Calculated properties

Within LAK on r²SCAN geometries, a Zn atom (bonded to 4 O at 1.93 to 1.98 Å) (the lower in coupling of 2 such) in amorphous In-Zn oxide (In:Zn = 1:3) (defect-free, quenched sample 2) (remark: such values missed their lab check; a learned potential made the glass) is found to have a C_Q(⁶⁷Zn) of -12.8 MHz.

A Zn atom (bonded to 5 O; 3.70 Å from the defect) at interstitial H (charge -1; as H on metal; nearest metals In at 1.8 Å, Zn at 1.9 Å, In at 2.7 Å, Zn at 2.8 Å and Zn at 3.6 Å) in amorphous InGaZnO_x (In/Ga/Zn molar ratio 5/1/3) was studied in HSE06 on r²SCAN geometries (remark: such values missed their lab check; a learned potential made the glass; usually not the lowest form at this charge), where its C_Q(⁶⁷Zn) equals 19.4 MHz.

A Zn atom (bonded to 4 O at 1.86 to 2.09 Å) in a-InGaZnO₄ cooled at a rate of 270 × 10¹² K/s (pristine, quenched model 7) was studied in r²SCAN with semicore states (remark: such values missed their lab check; a learned potential made the glass), where its C_Q(⁶⁷Zn) equals -27.0 MHz.

A Zn atom (bonded to 5 O; 3.67 Å from the defect) at interstitial H (charge -1; as H on metal; nearest metals In at 1.8 Å, In at 1.9 Å, Ga at 2.8 Å, In at 3.4 Å and Ga at 3.5 Å) in amorphous InGaZnO_x (In/Ga/Zn molar ratio 2/1/1) was studied in DFT (r2SCAN) (remark: such values missed their lab check; a learned potential made the glass; usually not the lowest form at this charge), where its C_Q(⁶⁷Zn) equals -38.4 MHz and its quadrupole asymmetry parameter η equals 0.60.

A Zn atom (bonded to 6 O; 3.91 Å from the defect) at an O vacancy holding one H (charge -1; as H on metal; the missing O was bonded to 1 In and 2 Zn; nearest metals Zn at 1.6 Å, Zn at 1.9 Å, In at 2.0 Å, Zn at 3.0 Å and Zn at 3.1 Å) in amorphous In-Ga-Zn oxide (In:Ga:Zn = 1:1:2) was studied in DFT (r2SCAN) (remark: such values missed their lab check; a learned potential made the glass; it may ionize in a larger cell; metals trap two of the electrons, and in HSE06 such forms are almost never as stable as charge +1), where its C_Q(⁶⁷Zn) equals -16.5 MHz and its quadrupole asymmetry parameter η equals 0.37.

A Zn atom (bonded to 4 O; 3.65 Å from the defect) at an O vacancy holding one H (charge +1; as H on metal; the missing O was bonded to 2 Ga and 1 Zn; nearest metals Ga at 1.8 Å, Zn at 2.1 Å, Ga at 2.3 Å, Zn at 2.9 Å and In at 3.2 Å) in amorphous InGaZnO_x (In/Ga/Zn molar ratio 2/1/2) was studied in DFT (r2SCAN) (remark: such values missed their lab check; a learned potential made the glass; the sign means little, as η is near 1), where its C_Q(⁶⁷Zn) equals -13.8 MHz and its quadrupole asymmetry parameter η equals 0.99.

Within DFT (r2SCAN), a Zn atom (neighbours O at 1.88, 1.94 and 2.11 Å; H at 1.62 Å; nearest metal Zn at 2.72 Å; 1.62 Å from the defect) at interstitial H (charge -1; as H on metal; nearest metals Zn at 1.6 Å, In at 2.0 Å, Zn at 3.0 Å, Ga at 3.1 Å and Zn at 3.2 Å) in amorphous InGaZnO_x (In/Ga/Zn molar ratio 5/1/6) (remark: such values missed their lab check; a learned potential made the glass; usually not the lowest form at this charge) is found to have a C_Q(⁶⁷Zn) of 29.3 MHz and a quadrupole asymmetry parameter η of 0.54.

Within HSE06 on r²SCAN geometries, a Zn atom (bonded to 4 O at 1.98 to 2.06 Å) in amorphous InGaZnO_x (In/Ga/Zn molar ratio 2/1/3) (pristine, quenched model 1) (remark: such values missed their lab check; a learned potential made the glass) is found to have a C_Q(⁶⁷Zn) of 13.5 MHz.

A Zn atom (bonded to 4 O; 3.57 Å from the defect) at interstitial H (charge +1; as a hydroxyl; nearest metals Zn at 2.3 Å, Zn at 2.5 Å, Zn at 2.5 Å, In at 2.6 Å and Ga at 2.7 Å) in amorphous In-Ga-Zn oxide (In:Ga:Zn = 1:1:4) was studied in DFT (r2SCAN) (remark: such values missed their lab check; a learned potential made the glass), where its C_Q(⁶⁷Zn) equals 14.4 MHz and its quadrupole asymmetry parameter η equals 0.81.

Within DFT (r2SCAN), a Zn atom (bonded to 4 O; 3.81 Å from the defect) at an O vacancy holding one H (charge -1; as H on metal; the missing O was bonded to 1 In, 1 Ga and 1 Zn; nearest metals Ga at 1.7 Å, In at 2.1 Å, Zn at 2.5 Å, Ga at 2.9 Å and Ga at 3.1 Å) in amorphous InGaZnO_x (In/Ga/Zn molar ratio 1/2/1) (remark: such values missed their lab check; a learned potential made the glass; it may ionize in a larger cell; metals trap two of the electrons, and in HSE06 such forms are almost never as stable as charge +1) is found to have a C_Q(⁶⁷Zn) of 17.1 MHz and a quadrupole asymmetry parameter η of 0.54.

Within LAK on r²SCAN geometries, a Zn atom (neighbours O at 1.96, 1.98, 2.01 and 2.05 Å; nearest metal Zn at 3.05 Å; 2.05 Å from the defect) at an O vacancy (charge +2; the missing O was bonded to 1 Ga and 3 Zn; nearest metals Zn at 2.1 Å, Zn at 2.4 Å, Ga at 2.5 Å, Ga at 2.9 Å and Zn at 3.2 Å) in amorphous In-Ga-Zn oxide (In:Ga:Zn = 1:3:6) (remark: such values missed their lab check; a learned potential made the glass; the structure isn't a minimum in HSE06; includes a lasting rearrangement of the glass; the sign means little, as η is near 1) is found to have a C_Q(⁶⁷Zn) of -12.8 MHz and a quadrupole asymmetry parameter η of 0.99.

A Zn atom (bonded to 4 O; 3.48 Å from the defect) at an O vacancy holding one H (charge -1; as H on metal; the missing O was bonded to 2 In and 1 Zn; nearest metals In at 1.6 Å, In at 1.8 Å, Zn at 2.3 Å, In at 3.2 Å and In at 3.3 Å) in amorphous indium-zinc oxide (1:1 In:Zn) was studied in LAK on r²SCAN geometries (remark: such values missed their lab check; a learned potential made the glass; the structure isn't a minimum in HSE06; it may ionize in a larger cell; metals trap two of the electrons, and in HSE06 such forms are almost never as stable as charge +1), where its C_Q(⁶⁷Zn) equals -23.2 MHz.